First-principles data

Crystal; System; Functional; Remark; Result
Ga DB backed by three N atoms near the interface of Si₃N₄ with the polar faces of GaN; 0.6 Å into the GaN from interface 1, the Ga face, (0001), of GaN against Si3N4, total charge 0, reaction: Ga• + H2 → Ga-H + H; HISS; "one path at one site in one model; the released atom ends up bonded, not free; an end point may not be fully relaxed; not checked against measurements"; "final-state energy relative to the isolated neutral dangling bond and gas-phase H₂ 1.16 eV; reaction energy at infinite separation of reactants and products 0.95 eV"
a C dangling bond (backed by three Si) near the interface of SiO2 on the polar faces of 4H-SiC (model 4); 0.8 Å into the 4H-SiC from interface 2, the C face, (000-1), of 4H-SiC against SiO2, total charge 0, reaction: C• + H2 → C-H + H; r2SCAN meta-GGA; "one path at one site in one model; the products have a lower arrangement; the same calculation in HSE06 missed its lab check"; final-state energy relative to the isolated neutral dangling bond and gas-phase H₂ 0.60 eV